PBEsol+D3(BJ) predicts that a sheet of LiO2Cl in No. 138 (2-layer-thick film) has a conduction band minimum below the vacuum level of 1.17 eV.